Calculated properties

| Compound | Symmetry | System | Functional | Lattice constant a [Å] | Density [g/cm³] | Mean distance to the nearest neighbour [Å] | Shortest distance from Cr to its first shell of neighbours [Å] | Longest distance from Cr to its first shell of neighbours [Å] | Mean transverse strain [%] |
|---|---|---|---|---|---|---|---|---|---|
| cubic CrRh3 | Pm-3m, #221 | uniaxially strained by +3.6% along [111] | r2SCAN | 3.822 | 10.74 | 2.665 | 2.665 | 2.740 | -0.564 |